According to HSE06 ΔSCF on r2SCAN+rVV10 geometries, a surface Ga atom (bonded to 5 O; 4.4 Å below the adsorbate-free surface's top heavy atom) beside intact adsorbed TiCl4 on a-InGaZnO4 functionalized with OH at 6.9 groups/nm² (surface coverage 0.86 nm⁻²) (remark: its lab check passed, but had no case like this; one small patch, and a learned potential made the glass; the surface is metastable, as it has a lower form; a bond of the surface opens) has a Ga 2p3/2 core-level shift with respect to the substrate line of 0.44 eV.